{"compound": "Zr", "space_group": "P63/mmc", "system": "N trapped at a vacancy, vacancies in equilibrium, under 1 bar each of NH3 and H2, if no compound forms", "method": "r2SCAN", "remark": "not checked against measurements; a site further from the vacancy may bind it more; beyond the dilute limit, so only a formal value", "base-10 logarithm of the solid solubility of nitrogen at 100 °C in atoms per matrix atom": 11.2, "base-10 logarithm of the solid solubility of nitrogen at 400 °C in atoms per matrix atom": 7.2, "base-10 logarithm of the solid solubility of nitrogen at 800 °C in atoms per matrix atom": 5.5}
{"compound": "Rh", "space_group": "Fm-3m", "system": "interstitial N, under 1 bar each of NH3 and H2, if no compound forms", "method": "r2SCAN", "remark": "this method missed its lab check on heats of solution", "base-10 logarithm of the solid solubility of nitrogen at 100 °C in atoms per matrix atom": -31.1, "base-10 logarithm of the solid solubility of nitrogen at 400 °C in atoms per matrix atom": -16.7, "base-10 logarithm of the solid solubility of nitrogen at 800 °C in atoms per matrix atom": -9.7}
{"compound": "ruthenium metal", "space_group": "P63/mmc, #194", "system": "N bound to a monovacancy, equilibrium vacancies, 1 bar NH3 + 1 bar H2, compound formation excluded", "method": "r2SCAN", "remark": "not checked against measurements", "base-10 logarithm of the solid solubility of nitrogen at 100 °C in atoms per matrix atom": -53.1, "base-10 logarithm of the solid solubility of nitrogen at 400 °C in atoms per matrix atom": -28.7, "base-10 logarithm of the solid solubility of nitrogen at 800 °C in atoms per matrix atom": -17.2}
{"compound": "titanium monosilicide", "space_group": "Pnma, #62", "system": "interstitial nitrogen, P_NH3 = P_H2 = 1 bar, solid solution only, compounds not considered", "method": "RPBE on rescaled r2SCAN geometries", "remark": "not checked against measurements", "base-10 logarithm of the solid solubility of nitrogen at 100 °C in atoms per matrix atom": -17.6, "base-10 logarithm of the solid solubility of nitrogen at 400 °C in atoms per matrix atom": -9.1, "base-10 logarithm of the solid solubility of nitrogen at 800 °C in atoms per matrix atom": -5.0}
{"compound": "iron", "space_group": "Im-3m, #229", "system": "interstitial nitrogen, ferromagnetic, NH3 and H2 partial pressures of 1 bar each, assuming no compound formation", "method": "PBEsol on rescaled RPBE geometries", "remark": "the same calculation in RPBE missed its lab check on heats of solution", "base-10 logarithm of the solid solubility of nitrogen at 100 °C in atoms per matrix atom": -10.2, "base-10 logarithm of the solid solubility of nitrogen at 400 °C in atoms per matrix atom": -4.8, "base-10 logarithm of the solid solubility of nitrogen at 800 °C in atoms per matrix atom": -2.1}
{"compound": "Cu", "space_group": "Fm-3m", "system": "N trapped at a vacancy, vacancies in equilibrium, under 1 bar each of NH3 and H2, if no compound forms", "method": "r2SCAN+rVV10 on rescaled r2SCAN geometries", "remark": "not checked against measurements", "base-10 logarithm of the solid solubility of nitrogen at 100 °C in atoms per matrix atom": -44.1, "base-10 logarithm of the solid solubility of nitrogen at 400 °C in atoms per matrix atom": -23.5, "base-10 logarithm of the solid solubility of nitrogen at 800 °C in atoms per matrix atom": -13.7}
{"compound": "trinickel silicide", "space_group": "Pm-3m, #221", "system": "interstitial nitrogen, 1 bar N2 atmosphere, in the absence of compound formation", "method": "PBEsol on rescaled r2SCAN geometries", "remark": "not checked against measurements", "base-10 logarithm of the solid solubility of nitrogen at 100 °C in atoms per matrix atom": -27.9, "base-10 logarithm of the solid solubility of nitrogen at 400 °C in atoms per matrix atom": -17.9, "base-10 logarithm of the solid solubility of nitrogen at 800 °C in atoms per matrix atom": -13.2}
{"compound": "Al", "space_group": "Fm-3m", "system": "N trapped at a vacancy, vacancies in equilibrium, under 1 bar each of NH3 and H2, if no compound forms", "method": "r2SCAN", "remark": "not checked against measurements; a site further from the vacancy may bind it more", "base-10 logarithm of the solid solubility of nitrogen at 100 °C in atoms per matrix atom": -6.0, "base-10 logarithm of the solid solubility of nitrogen at 400 °C in atoms per matrix atom": -2.2}
{"compound": "tungsten", "space_group": "Im-3m, #229", "system": "N bound to a monovacancy, equilibrated vacancies, P_N2 = 1 bar, provided no compound phase forms", "method": "r2SCAN+rVV10 on rescaled r2SCAN geometries", "remark": "not checked against measurements", "base-10 logarithm of the solid solubility of nitrogen at 100 °C in atoms per matrix atom": -36.3, "base-10 logarithm of the solid solubility of nitrogen at 400 °C in atoms per matrix atom": -21.8, "base-10 logarithm of the solid solubility of nitrogen at 800 °C in atoms per matrix atom": -15.0}
{"compound": "cobalt", "space_group": "Fm-3m, #225", "system": "interstitial nitrogen, ferromagnetic, NH3 and H2 partial pressures of 1 bar each, assuming no compound formation", "method": "RPBE", "remark": "this method missed its lab check on heats of solution", "base-10 logarithm of the solid solubility of nitrogen at 100 °C in atoms per matrix atom": -15.3, "base-10 logarithm of the solid solubility of nitrogen at 400 °C in atoms per matrix atom": -7.9, "base-10 logarithm of the solid solubility of nitrogen at 800 °C in atoms per matrix atom": -4.3}
{"compound": "Nb", "space_group": "Im-3m", "system": "N trapped at a vacancy, vacancies in equilibrium, under 1 bar each of NH3 and H2, if no compound forms", "method": "RPBE on rescaled r2SCAN geometries", "remark": "not checked against measurements", "base-10 logarithm of the solid solubility of nitrogen at 100 °C in atoms per matrix atom": -8.3, "base-10 logarithm of the solid solubility of nitrogen at 400 °C in atoms per matrix atom": -3.4}
{"compound": "platinum", "space_group": "Fm-3m, #225", "system": "N bound to a monovacancy, equilibrium vacancies, 1 bar NH3 + 1 bar H2, compound formation excluded", "method": "PBEsol on rescaled r2SCAN geometries", "remark": "not checked against measurements; run without spin, though r2SCAN would give the crystal moments; a site further from the vacancy may bind it more", "base-10 logarithm of the solid solubility of nitrogen at 100 °C in atoms per matrix atom": -46.7, "base-10 logarithm of the solid solubility of nitrogen at 400 °C in atoms per matrix atom": -24.8, "base-10 logarithm of the solid solubility of nitrogen at 800 °C in atoms per matrix atom": -14.5}